Calculated properties

wurtzite gallium nitride, Mn_Ga–Al_Ga center, charge 0, spin 2, about Cs symmetry, nucleus: Ga with 4 N at 1.92 to 1.95 Å, 3.22 Å from the atom with the most spin, mean of 2 alike by r2SCAN on HSE06 geometries (remark: the isotropic part lacks core polarization; in a test radical the isotropic part was over 25% off the all-electron value) => isotropic hyperfine parameter a(⁶⁹Ga) 17.2 MHz, ⁶⁹Ga anisotropic hyperfine parameter b (A∥ = a + 2b) 1.02 MHz
β-gallium oxide (#12), In_Ga–Fe_Ga center, charge +1, spin 2, on the Ga site with 6 O at a mean 2.00 Å and the Ga site with 6 O at a mean 2.00 Å, about C1 symmetry, nucleus: Ga with 6 O at 1.91 to 2.13 Å, 3.03 Å from the atom with the most spin by DD-PBE0 on HSE06 geometries (remark: the ground state is unsure; the isotropic part lacks core polarization) => isotropic hyperfine parameter a(⁶⁹Ga) 10.9 MHz, ⁶⁹Ga anisotropic hyperfine parameter b (A∥ = a + 2b) 1.01 MHz